Simulation summary

## Y2FeCoGe2C (space group Cm), (20-1) surface, ending in Ge over Fe and, on the other side, ending in Ge over Co
DFT (r2SCAN) results
mean surface energy: 1.56 J/m²
mean tensile surface stress averaged over directions: 0.9 N/m

## Ba3MnSb2O9 (021) (space group C2/c, #15), BaO termination above half a plane of Mn and Ba2O6
r2SCAN+U results
filled surface states above valence top: 0.25 eV
empty surface states below conduction bottom: 1.21 eV
tensile surface stress averaged over directions: 0.7 N/m

## HoZn2 (space group Imma), (011) surface, ending in HoZn over Zn
DFT (r2SCAN) results
surface energy: 1.13 J/m²

## zinc metasilicate (100) (space group Ibam, #72), O termination above Si and 2 O, from the bulk band edges
DFT (r2SCAN) results
electron affinity: 4.06 eV